Simulation summary

vdW-DF-cx gives a (110) slab of iron platinum (about 8 Å thick, with Co for the outermost Fe) a DOS within ~0.2 eV of E_F of 1.163 states/eV per atom, a near-E_F spin polarization of -51.36 % and a largest local spin magnetic moment μ_spin of 2.983 Bohr magnetons. r2SCAN meta-GGA predicts that La3YTa2Nb2O16 [C2] has an excess enthalpy over a mechanical mixture of C2 La2TaNbO8 and C2 Y2TaNbO8 of 8.885 meV per atom.